Computed values

formula  case  functional  remark  result
hydroxylated (0001) slab of hexagonal La2O3 bearing 10.0 OH per square nanometer of surface  reaction O-Zr(NEtMe)3* + H2O → O-Zr(NEtMe)2(OH)* + HNEtMe (co-reactant's ligand exchange; following O-H* + Zr(NEtMe)4 → O-Zr(NEtMe)3* + HNEtMe; the grafted Zr is bonded to one O and one OH of the surface), 1.20 nm² cell  HSE06-D3(BJ)//r²SCAN+rVV10  r2SCAN+rVV10 missed its lab check on barriers; a higher saddle may lie on the way; the barrier may be largely the molecule's release from another site; the saddle covers only a later part of the step; the saddle covers only part of the step  activation energy of the reverse reaction starting from the adsorbed products 0.69 eV
aqueous H2O2 oxidation of the Ge-Si bond in a Ge(OSiH3)2(SiH3)-SiH3 cluster representing SiGe with a native oxide layer  3 further explicit waters, etchant at 1 mol/L, multistep oxidation  ωB97M-V/C-PCM//B3LYP-D4  this method missed its lab check  free energy ΔG of the first reaction intermediate (scissile bond intact) relative to the separate reactants at 25 °C 87.6 kJ mol⁻¹; Gibbs free energy of the second intermediate (bond cleaved, nothing in its place) relative to the separated reactants at 25 °C 57.2 kJ mol⁻¹; Gibbs energy of the third transition state relative to the separated reactants (Ge-O forms, O-O breaks and 2 H transfers, 25 °C) 89.4 kJ/mol
nitrogen interstitial (N_i) in the vicinity of the Si(001)–SiO2 interface (structural model 2)  1.3 Å into the Si from interface 1, bonded to 3 Si at charge +1, bonded to 3 Si at charge -1  TASK  one site in one model; includes a wider rearrangement of the stack; the defect moves or rebonds away from this site; the same calculation in HSE06 missed its lab check  effective Hubbard correlation energy U of the defect at charge 0 -0.02 eV
Si(100)-(2×1), with one H on each dimer atom  C atom (in C5H7CuO2; bonded to 3 H and C; one of 2 alike) of the adsorbed product of the step Si-H* + Cu(acac)2 → Si-Cu(acac)* + Hacac, coverage 0.85 per nm²  HSE06 ΔSCF on r²SCAN+rVV10 geometries  not checked against measurements; the product may have lower forms  C 1s chemical shift referenced to the carbon atom bonded to 4 H in the free CH4 molecule -1.18 eV
amorphous In-Zn oxide (In:Zn = 2:1)  O atom (bonded to 3 In and 1 Zn; 3.54 Å from the defect) at interstitial H (charge +1; as a hydroxyl; nearest metals In at 2.6 Å, In at 2.7 Å, In at 2.7 Å, Zn at 2.8 Å and In at 2.9 Å)  HSE06 on r²SCAN geometries  such values missed their lab check; a learned potential made the glass; includes a lasting rearrangement of the glass  nuclear quadrupole coupling constant C_Q of ¹⁷O 1.32 MHz
hydroxylated α-Al2O3(0001) surface with 15.3 bridging OH groups per nm²  band of the twist of CH2 bonded to two C (mixed with the rock of CH3 bonded to C; one mode per cell) at the reacting site after the step O-H* + Ru(EtCp)2 → O-Ru(EtCp)* + EtCpH, 1.4 nm² cell  r²SCAN+rVV10  not checked against measurements; the product may have lower forms  absolute IR intensity A per cell (E-field perpendicular to the surface) 0.1 km/mol
α-cristobalite SiO2(101) with 4.9 single silanols per nm², then modified (OH replaced by Cl: 1.2 per nm²)  recoil ejection of Si from the surface, kick along the outward normal to the Si atom, which has 4 Si-O bonds to the surface and lies 2.77 Å below the highest atom, 1.63 nm² cell at 0 K  PBEsol on r²SCAN geometries  not checked against measurements  neutral Si removal energy at frozen geometry 21.85 eV
aqueous [Sc(C2O4)(OH)(H2O)4]  pentagonal bipyramidal, singlet, ligand bound by 2 carboxyl O; ligand, in any protonation state: oxalate  ωB97M-V/SMD//B3LYP-D4 with no outer waters  -  smallest Sc–O_carboxyl WBI 0.39; largest Wiberg bond index between Sc and a carboxyl O of the ligand 0.40; Wiberg bond index (WBI) between Sc and the hydroxo ligand 0.81; Sc–O_w Wiberg bond index (min) 0.26; largest Sc–water Wiberg bond order 0.28
gas-phase abstraction MoH2(EtCp)2 + H → MoH2(cyclo[C(CHCH3)CHCHCHCH])(EtCp) + H2  -  ωB97X-D3(BJ)  -  ΔS‡ (298 K, 1 bar, doublet path, vs. separated reactants) -97.8 J/(mol K); ZPE(TS) − ΣZPE(isolated reactants) for the doublet path -6.9 kJ mol⁻¹
an α-In2Se3-type monolayer of Ga2SeTe2 (Se-Ga-Te-Ga-Te from the bottom)  the polar form is the one with its fourfold metal below, in the reversed form with its fourfold metal above, on the polar form's lattice  r²SCAN+rVV10  not checked against measurements; the gap closes away from the polar form, so it's sensitive to the k-mesh; the polar form is unstable  total energy minus that of the polar structure 29.70 meV per 5-atom cell
CH3CH2I* → CH2CH2I* + H* on Mo(110) precovered with 5.3 Br/nm²  1.12 nm² cell  r²SCAN+rVV10//rev-vdW-DF2  the same calculation in rev-vdW-DF2 missed its lab check on clean surfaces' barriers; the layer rearranges into a higher form than its reference, and a lower one may exist; an adsorbed state may be short-lived; the saddle is mainly another motion than the bond's breaking; further bonds break past the saddle  reverse barrier referenced to the products adsorbed separately 0.34 eV
beta-Si3N4  B dopant on a Si site neighboring a vacancy on the N sublattice (B_Si–V_N), on the N site with 3 Si neighbours at a mean 1.73 Å, net spin 1 μB at charge -1 and 0 μB at charge -2  r2SCAN meta-GGA  one charge is never the lowest (negative U); the pair isn't bound at some charges; one vibration describes it poorly; such values missed their lab check  S_HR in charge state -1, from the geometry of charge state -2 41; ħΩ (charge -1, -1/-2 configuration coordinate) 41 meV; S_HR in charge state -2, from the geometry of charge state -1 33; ħΩ (charge -2, -1/-2 configuration coordinate) 50 meV; PL FWHM (0 K, hole capture, initial charge -2) 0.55 eV